tetragonal Al₆Pt₂Fe₃Mn in I4mm
functional: BEEF-vdW
net magnetization: 0.20 μ_B/atom

rhombohedral Fe₇Zr₆ in R3̄m
functional: PBEsol+SOC
net magnetization: 0.64 μ_B/atom

tetragonal SnNi₂Tb₂ in P4/mbm
functional: v2-sregTM
net magnetization: 2.43 μ_B/atom

monoclinic Pt₄VS₃Se₇ in Cm
functional: r2SCAN+D3(BJ)
net magnetization: 0.10 μ_B/atom

tetragonal MnTl₂Br₄Cl₂ in I4/mmm
functional: DFT (LDA)
net magnetization: 0.33 μ_B/atom

LiPrO2 in P21/c, (001) surface, 5.5 Å film
functional: DFT-PBEsol
net magnetization: 0.50 μ_B/atom

monoclinic VMgI₄ in P2/m
functional: DFT-r2SCAN
net magnetization: 0.50 μ_B/atom

Co in P6/mmm, (0001) surface, 8.0 Å film
functional: DFT-PBEsol
net magnetization: 1.66 μ_B/atom

tetragonal Cu₈Fe in I4/mmm
functional: r2SCAN+rVV10
remark: not the ground state
net magnetization: 0.34 μ_B/atom

Fe2Pd8Au in C2/m, (110) surface, 11.2 Å film
functional: DFT-HSE06
net magnetization: 0.86 μ_B/atom

tetragonal PaCl₄ (protactinium tetrachloride) in I4₁/amd, (001) face, 11.2 Å thick
functional: DFT-PBEsol
net magnetization: 0.20 μ_B/atom

tetragonal Zn₃Fe₄(101) surface in I4/mmm, 8.6 Å thick
functional: DFT-PBEsol
net magnetization: 1.30 μ_B/atom

tetragonal PtCoSr₂O₆(100) surface in I4/m, 10.5 Å thick
functional: DFT-r2SCAN
net magnetization: 0.41 μ_B/atom

monoclinic Ni₆Pt₂Fe(001) surface in C2/m, 14.4 Å thick
functional: r2SCAN+rVV10
net magnetization: 0.94 μ_B/atom

orthorhombic CuMoO₄ (copper molybdate) in Cmcm, (110) face, 4.8 Å thick
functional: HISS
net magnetization: 0.17 μ_B/atom

VWFe2 in P4/mmm, (110) surface, 5.8 Å film
functional: DFT-r2SCAN
remark: doubtful
net magnetization: 0.49 μ_B/atom

tetragonal Co₈Fe in I4/mmm
functional: DFT-r2SCAN
net magnetization: 1.90 μ_B/atom

tetragonal MnCuCs₂Cl₆(100) surface in I4/mmm, 14.4 Å thick
functional: DFT-PBEsol
net magnetization: 0.40 μ_B/atom

orthorhombic Cu₄Pt₂Co(100) surface in Immm, 6.7 Å thick
functional: DFT-r2SCAN
net magnetization: 0.33 μ_B/atom

rhombohedral VMgN₂(101̄0) surface in R3̄m, 5.8 Å thick
functional: HISS
net magnetization: 0.23 μ_B/atom

orthorhombic Pt₅FeV₂ in Cmmm
functional: DFT-PBEsol
remark: doubtful
net magnetization: 0.20 μ_B/atom

VSiO3 in C2/c, (001) surface, 7.4 Å film
functional: r2SCAN+D3(BJ)-ATM
remark: not the ground state
net magnetization: 0.47 μ_B/atom

CoAg2Cu3 in P-3m1, (10-10) surface, 9.2 Å film
functional: DFT-HSE06
remark: doubtful: the cells may be in different spin or electronic states, so their differences needn't come from the stated change
net magnetization: 0.34 μ_B/atom

cubic IrRuMnGe(110) surface in F4̄3m, 4.2 Å thick
functional: r2SCAN+rVV10
remark: doubtful
net magnetization: 0.78 μ_B/atom